Calculated properties

| Compound | Symmetry | Case | Functional | Result |
|---|---|---|---|---|
| L12 PtNi3 | - | Mg_Pt, on 1 of 8 sublattice sites | OFR2 | mean density of states in a window of roughly ±0.4 eV centred on EF 1.325 states/eV per atom; total spin magnetic moment of the cell 18.23 Bohr magnetons; maximum local spin moment 0.688 Bohr magnetons |
| NbV2Ga2 | C2/m | neutral Va_Nb, 30-atom simulation cell | rev-vdW-DF2 | mean density of states in a window of roughly ±0.4 eV centred on EF 0.811 states/eV per atom |
| Zr3O | P6_322 | - | AM05 | mean density of states in a window of roughly ±0.4 eV centred on EF 0.709 states/eV per atom |
| Ti4InN2S | P-6m2 | Tl_In, on 1 of 4 sublattice sites | DFT-PBEsol | mean density of states in a window of roughly ±0.4 eV centred on EF 0.485 states/eV per atom |
| MgYCu4 | F-43m | neutral Y_Mg, 24-atom simulation cell | rMS-RPBEl | mean density of states in a window of roughly ±0.4 eV centred on EF 0.529 states/eV per atom |
| TiWPt2Si4 | P4/mmm | - | vdW-DF3-opt1 | mean density of states in a window of roughly ±0.4 eV centred on EF 0.501 states/eV per atom |
| MnAl | Pm-3m | Li_Mn, on 1 of 16 sublattice sites | DFT-PBEsol | mean density of states in a window of roughly ±0.4 eV centred on EF 0.927 states/eV per atom; spin polarisation near the Fermi level -69.65 %; total spin magnetic moment of the cell 27.87 Bohr magnetons; maximum local spin moment 2.347 Bohr magnetons |
| RhZnSb | F-43m | - | r2SCAN+rVV10+SOC | mean density of states in a window of roughly ±0.4 eV centred on EF 0.511 states/eV per atom |